First-principles data

cubic Ba2SnBiO6 (Fm-3m), As_Sn, sublattice concentration 1/4 by PET-OMat-S (machine-learned potential) => substitution energy E_sub 0.57 eV
FeSi-type PdAl, Co_Pd, sublattice concentration 1/16 by r²SCAN => substitution energy E_sub 1.51 eV